{"formula": "Pd3Ge", "sg": "Pmmn", "xc": "BEEF-vdW", "D(E) averaged from about 0.4 eV below to about 0.4 eV above EF [states/eV per atom]": 0.463}
{"formula": "C2H12Ga2N2", "sg": "P21/c", "case": "P = 8 GPa", "xc": "vdW-DF-C09", "conduction-band effective mass [m_0]": 1.24}